Simulation summary

When Hf4S4Se3Te in P3m1 is calculated with r2SCAN+rVV10 (remark: doubtful: it includes the strain energy of another functional's geometry), the formation energy from the elements is -1.63 eV per atom.
When wurtzite-stannite ZnCu2SiSe4 ((010) in-plane biaxial strain of +2%) is calculated with r²SCAN, the E_strained − E_unstrained is 6.487 meV/atom and the direction-averaged in-plane stress σip (positive for tension) is 2.455 GPa.